First-principles data

crystal  case  method  remark  segregation energy from the film center, negative if favorable [eV per Zn]
a free-standing (001) film of 6 cation layers cut from polar orthorhombic (Pca21) ZrO2  polar axis c, 1×2 cell, with 2 × (OH⁻ added on the positive face and H⁺ added on the negative face), doped with 1 Zn for Zr and 1 O vacancy per 53 Å² cell, dopants in the outermost cation layer at the polarization's positive face  one-shot HSE06 on r2SCAN+rVV10 orbitals and geometries  the same calculation in r2SCAN+rVV10 missed its lab check; the doped film is only metastable; the doped film is only metastable with the dopants in the middle; includes a rearrangement of a face with the dopants in the middle  -0.234